{"formula": "monoclinic B2 Ca1 O6 Sr2", "sg": "No. 12", "xc": "r²SCAN", "electron DOS mass mde [mₑ]": 0.63, "conduction-band effective DOS at room temperature [per cm³]": 1.2e+19, "splitting between the lowest and second-lowest conduction bands [eV]": 1.19, "hole mass [mₑ]": 1.9, "valence band DOS mass [mₑ]": 4.0, "valence band effective density of states Nv at room temperature [per cm³]": 2e+20}
{"formula": "tetragonal Mo1 Nb2 Zn1", "sg": "No. 123", "xc": "r²SCAN", "shortest Nb–Mo distance [Å]": 2.77, "shortest Nb–Zn distance [Å]": 2.79}
{"formula": "monoclinic Li₂SeO₄·H₂O", "sg": "No. 4", "xc": "r2SCAN shifted to the HSE06 gap", "zero-frequency electronic refractive index": 1.56, "ε_inf": 2.44, "index of refraction at 589 nm": 1.57, "Δn(λ → ∞)": 0.023, "birefringence at 589 nm": 0.023, "Abbe number": 61}
{"formula": "monoclinic Ag2 Ca2 Ge1", "sg": "No. 12", "xc": "r²SCAN", "interband imaginary permittivity ε″ at 0.5 eV": 61, "interband imaginary permittivity ε″ at 0.75 eV": 33, "interband imaginary permittivity ε″ at 1 eV": 18, "interband imaginary permittivity ε″ at 1.25 eV": 18, "interband imaginary permittivity ε″ at 1.5 eV": 13, "interband imaginary permittivity ε″ at 2 eV": 13}
{"formula": "rhombohedral La4 Mg3 Sn1", "sg": "No. 166", "xc": "r²SCAN", "5d orbital population per La atom (occupied states)": 2.6, "centre of gravity of the occupied La 5d states with respect to the Fermi energy [eV]": -1.25, "4f orbital population per La atom (occupied states)": 0.1, "centre of gravity of the occupied La 4f states with respect to the Fermi energy [eV]": -0.79, "5s orbital population per Sn atom (occupied states)": 1.4, "centre of gravity of the occupied Sn 5s states with respect to the Fermi energy [eV]": -7.16}
{"formula": "MoO3", "sg": "P63", "xc": "r²SCAN", "bulk-to-shear modulus ratio": 1.49, "P-wave velocity VP [km s⁻¹]": 5.50, "transverse speed of sound [km s⁻¹]": 3.28, "vm [km s⁻¹]": 3.63, "Debye characteristic temperature [K]": 469, "κ_min [W/m-K]": 1.3, "measured": "MoO3 (Pnma): Debye temperature = 340 K (calorimetric, specific heat)"}
{"formula": "La2Se5", "sg": "Cmcm", "xc": "r2SCAN+rVV10", "plasma frequency ωp [eV]": 5.72, "root-mean-square Fermi velocity [×10⁵ m/s]": 13.9, "ρ0 × λ [×10⁻¹⁶ Ω m²]": 21.0, "lowest Drude plasma frequency [eV]": 0.05, "maximum plasma frequency [eV]": 7.07, "product of resistivity and electron mean free path along the most favourable axis [×10⁻¹⁶ Ω m²]": 13.8}
{"formula": "Na2HgPb", "sg": "Cmcm", "xc": "r²SCAN", "unscreened intraband plasma energy [eV]": 2.23, "smallest eigenvalue of the unscreened plasma frequency tensor [eV]": 1.10, "lowest plasmon energy ħω_pl [eV]": 8.85, "plasmonic FOM (−Re ε/Im ε) at 633 nm": 0.50, "fraction of incident sunlight absorbed by an opaque specimen [%]": 40, "daylight transmittance of a 10 nm film [%]": 28}